First-principles data

- Li2BeSnTe4 (I-4): rMGGAC electron effective mass m* 0.51 m_0
- In3Ga3P5As (P3m1, trigonal): r²SCAN enthalpy of formation -0.40 eV atom⁻¹
- Sb3AlN3P (P3m1), on the lattice of In3AlN3P: HSE12 theoretical electronic band gap 0.00 eV
- Mg3Y3IrSi2 (P-62m, hexagonal): r²SCAN density of states N(E) averaged over approximately EF ± 0.2 eV 0.448 states/eV per atom
- CsSrBiBr6 (P312, trigonal), biaxially strained by -0.8% in the (11-20) plane: GGA-PBEsol (remark: without LO-TO splitting) highest phonon wavenumber at q = 0 (without LO–TO splitting) 160 cm^-1
- Fr4K2IBr5 (Cm): HSE theoretical electronic band gap 4.58 eV
- SnGe4C (I-4m2, tetragonal): LDA theoretical electronic band gap 0.00 eV
- Sc2O (P-3m1, trigonal): revTPSS theoretical electronic band gap 0.00 eV